DFT results

compound	system	method	remark	O 1s binding energy shift in the initial-state approximation, relative to the O mean in the pristine film [eV]	initial-state ΔBE(O 1s) vs. the same atom without the defect [eV]
amorphous InGaZnO4	O atom (bonded to 2 In and 1 Ga; 3.93 Å from the defect) at interstitial H (charge -1; as H on metal; nearest metals Zn at 1.6 Å, Zn at 1.7 Å, In at 3.2 Å, In at 3.2 Å and Ga at 3.3 Å)	r²SCAN	not checked against measurements; a learned potential made the glass; usually not the lowest form at this charge; without the cell's charged background, about 0.2 eV higher per unit of positive charge; with the core hole its sign may differ	-0.41	-0.09